Q: What does PBE give for an ultrathin sheet of germanium monoselenide?
A: The lattice constant a is 3.665 Å, the mean distance to the nearest neighbour is 2.564 Å and the height between the outermost atoms is 1.447 Å.

Task: estimate the PBE result for an ultrathin sheet of gallium(III) arsenide.
Answer: lattice constant a 4.102 Å, mean distance to the nearest neighbour 2.368 Å and height between the outermost atoms 0.000 Å

Task: estimate the PBE result for Ba4BiAs (space group Cmcm) (+0.75% biaxial strain in the (100) plane).
Answer: lattice constant a 7.346 Å, lattice constant b 18.76 Å, lattice constant c 7.481 Å, density 5.369 g/cm³, mean distance to the nearest neighbour 3.502 Å and shortest distance from Ba to its first shell of neighbours 3.430 Å

Task: estimate the r2SCAN result for ZrTiO4 (space group Pmmm) (-1% uniaxial strain along [001]).
Answer: lattice constant a 3.137 Å, lattice constant b 6.683 Å, lattice constant c 6.662 Å, density 4.829 g/cm³, mean distance to the nearest neighbour 2.004 Å and shortest distance from Zr to its first shell of neighbours 2.027 Å
When unstrained ZrTiO4 (orthorhombic, Pbcn) is measured, the density is 5.15 g/cm³ (theoretical density from unit cell).

Task: estimate the r2SCAN result for a sheet of ZrI2.
Answer: lattice constant a 3.772 Å, lattice constant b 6.915 Å, mean distance to the nearest neighbour 2.943 Å and height between the outermost atoms 4.403 Å

Task: estimate the PBE+D3(BJ) result for Ga8Te3Se3S2 (space group No. 8) (+4.5% [010] uniaxial strain).
Answer: lattice constant a 32.62 Å, lattice constant b 4.031 Å, lattice constant c 6.565 Å, density 4.840 g/cm³, mean distance to the nearest neighbour 2.476 Å and shortest distance from Te to its first shell of neighbours 2.645 Å

Task: estimate the PBEsol result for B2 ErZn.
Answer: lattice constant a 3.506 Å, density 8.962 g/cm³, mean distance to the nearest neighbour 3.037 Å, shortest distance from Er to its first shell of neighbours 3.037 Å and longest distance from Er to its first shell of neighbours 3.037 Å
In experiments on ErZn (Pm-3m), a = 3.531 Å (CsCl type).

Task: estimate the r2SCAN result for face-centered cubic iridium.
Answer: lattice constant a 3.852 Å, density 22.33 g/cm³, mean distance to the nearest neighbour 2.724 Å, shortest distance from Ir to its first shell of neighbours 2.724 Å and longest distance from Ir to its first shell of neighbours 2.724 Å
Measurements on it find a = 3.84 Å (fcc, 298 K) and a density of 22.5 g/cm³ (fcc, 293 K).

Q: What does PBE give for InAlPAs (space group No. 25)?
A: The lattice constant a is 4.107 Å, the lattice constant b is 4.137 Å, the lattice constant c is 5.846 Å, the density is 4.140 g/cm³, the mean distance to the nearest neighbour is 2.476 Å and the shortest distance from In to its first shell of neighbours is 2.577 Å.

Q: What does PBE give for LaTiO2S (space group No. 123) (pressure: 2 GPa)?
A: The lattice constant a is 3.987 Å, the lattice constant c is 4.755 Å, the density is 5.511 g/cm³, the mean distance to the nearest neighbour is 2.235 Å, the shortest distance from La to its first shell of neighbours is 2.819 Å and the longest distance from La to its first shell of neighbours is 3.102 Å.

Q: What does PBEsol give for BaFe2SnO6 (space group No. 123) (pressure: 1.5 GPa)?
A: The lattice constant a is 3.831 Å, the lattice constant c is 7.592 Å, the density is 6.911 g/cm³, the mean distance to the nearest neighbour is 2.050 Å and the mean distance from the Ba site to its 12 nearest neighbours is 2.758 Å.

Q: What does PBE give for Nd5Pr3Ni2Cd2 (space group No. 216)?
A: The lattice constant a is 13.98 Å.